## C₃₄H₅₄Se₂ [P1̄]
r2SCAN+D3(BJ) results
remark: doubtful: the cell isn't fully relaxed
hole effective mass mh* harmonically averaged over directions: 3.296 m0

## PbGe4O9 [C2]
LAK results
remark: doubtful
hole effective mass mh* harmonically averaged over directions: 3.018 m0

## H₄PbNCl₃ [R3]
r2SCAN results
hole effective mass mh* harmonically averaged over directions: 0.440 m0

## Pb7STe6 [C2/m], +1% biaxial strain in the (001) plane
r2SCAN results
remark: doubtful
hole effective mass mh* harmonically averaged over directions: 0.140 m0

## C₁₈H₁₂N₄ [P1̄], at 1 GPa
LDA results
remark: doubtful
hole effective mass mh* harmonically averaged over directions: 0.689 m0

## AlCuSe₂ [P4₂/m]
PBEsol+D3 results
hole effective mass mh* harmonically averaged over directions: 0.895 m0

## S [P21/c], +2% biaxial strain in the (010) plane
r2SCAN+D3(BJ) results
remark: doubtful
hole effective mass mh* harmonically averaged over directions: 1.521 m0

## C₁₀H₁₀Cl₂HgN₆O₂ [P1̄], at 6 GPa
rVV10 results
hole effective mass mh* harmonically averaged over directions: 1.498 m0

## SnGeSi3 [C2/m]
revTPSS results
hole effective mass mh* harmonically averaged over directions: 0.151 m0

## CdCaPH [P6₃mc]
PBEsol+SOC results
hole effective mass mh* harmonically averaged over directions: 0.537 m0

## Si [C2/m], +1.2% biaxial strain in the (010) plane
r2SCAN results
hole effective mass mh* harmonically averaged over directions: 0.254 m0
strain energy: 3.778 meV atom⁻¹
mean in-plane normal stress in the tension-positive convention: 2.374 GPa
experiment: unstrained Si (diamond, Fd-3m): hole mass = 0.5 m_e (298 K)

## bcc Ar [Im-3m]
PBEsol+D3(BJ)-ATM results
remark: doubtful
hole effective mass mh* harmonically averaged over directions: 3.275 m0